Calculated properties

With harmonic transition-state theory on RPBE//rev-vdW-DF2, we obtain for the reaction RhCl(CO)2* → RhCl(CO)* + CO* on Si-terminated MnP-type RhSi(011) (axes b < a < c) precovered with 7.6 I per nm² (A = 1.58 nm²) (remark: the layer rearranges into a higher form than its reference, and a lower one may exist; may be too fast, as any rise to the separated fragments isn't counted) a log10 of the forward rate coefficient in s⁻¹ at 200 °C of -15.1, a log10 of the forward rate coefficient in s⁻¹ at 300 °C of -10.6, a log10 of the forward rate coefficient in s⁻¹ at 400 °C of -7.4 and a log10(reaction probability per collision from the gas) at 300 °C, site blocking by the layer ignored of -25.7.
Calculations on P_i in β-gallia (C2/m) (net charge +5 e) with GGA-PBEsol (remark: rough, as a distortion around the defect is nearly unstable) yield an on-site force constant of P along the softest direction of 52.6 eV/Å², a P self-force constant in the principal direction of intermediate stiffness of 54.4 eV/Å² and an on-site spring constant k_max of phosphorus in the direction of greatest stiffness of 61.3 eV/Å².
With PBEsol ΔSCF on r²SCAN+rVV10 geometries, we obtain for a C atom (in C2H6In; bonded to 3 H and In; one of 2 alike) of the adsorbed product of the step InMe3 → InMe2* + Me* on pristine (110) facet of rutile-type TiO2 (surface coverage 0.87 nm⁻²) (remark: its lab check passed, but had no case like this; the product may have lower forms) a BE(C 1s) relative to E_vac of the surface prior to adsorption (single-line experimental calibration) of 289.62 eV.
With HISS, we obtain for a near-interface oxygen vacancy at the Al2O3/In0.5Ga0.5As(001) interface with cation termination (0.0 Å into the amorphous Al2O3 from interface 2, the lower cation-terminated (001) face of In0.5Ga0.5As against Al2O3, total charge +1, reaction: H in the O vacancy → the vacancy + H on a nearby anion) (remark: one path at one site in one model; the products have a lower arrangement; not checked against measurements) a reverse reaction barrier of 0.92 eV and an energy of reaction (final minus initial state) of 1.12 eV.